Crystal & Space group & Functional & Energy at which direct absorption first reaches 1 per micrometre [eV] & Calculated blueshift of the absorption onset from the bandgap [eV] & Energy at which direct absorption first reaches 10 per micrometre [eV] & Absorption coefficient at 589 nm from direct transitions [per μm] & Limiting efficiency of a 0.5-micrometre-thick solar cell based on the direct absorption spectrum [%] \\
\hline
CsSbF6 & R-3m & r2SCAN shifted to the HSE06 gap & 8.31 & 0.57 & 8.58 & 0.00 & 0.0 \\